Calculations on the decomposition of surface-bound CH3CH2OH to surface-bound CH3CHOH and H on Ru(0001) with 9.8 coadsorbed CO per nm² (surface cell area 1.02 nm²) with optB88-vdW//rev-vdW-DF2 (remark: the same calculation in rev-vdW-DF2 missed its lab check on clean surfaces' barriers; the barrier may be too high, as the path starts above the reactants' lowest state; it binds differently on the clean surface) yield a change in transition-state energy from the clean surface, with both energies relative to the gas of 0.45 eV. Calculations on the reaction MoO2(acac)2* → MoO2(CH3C(O)CHC(CH2)O)(acac)* + H* on Mo(321) precovered with 7.8 H per nm² (1.67 nm² cell, acac: acetylacetonate) with r2SCAN+rVV10//rev-vdW-DF2 (remark: the same calculation in rev-vdW-DF2 missed its lab check on clean surfaces' barriers; the barrier may be far too high, as the path may not begin at the reactant's lowest pose; the clean surface was searched harder than the layer; further bonds break past the saddle) yield a change in transition-state energy from the clean surface, with both energies relative to the gas of 1.27 eV. Calculations on the reaction IrF6* → IrF5* + F* on Ir(111) precovered with 15.5 Zn per nm² (1.03 nm² cell) with optB88-vdW//rev-vdW-DF2 (remark: the same calculation in rev-vdW-DF2 missed its lab check on clean surfaces' barriers; it binds differently on the clean surface) yield a change in transition-state energy from the clean surface, with both energies relative to the gas of -1.34 eV. Calculations on the Rh(211) surface step NH3(a) → NH2(a) + H(a) (1.7 MeCp/nm² preadsorbed) (surface cell area 1.78 nm²) with r2SCAN+rVV10//rev-vdW-DF2 (remark: the same calculation in rev-vdW-DF2 missed its lab check on clean surfaces' barriers; the layer has a lower arrangement that the search missed; the slab's lower magnetic state isn't used; the clean surface's cell may differ in width) yield a change in transition-state energy from the clean surface, with both energies relative to the gas of 0.30 eV.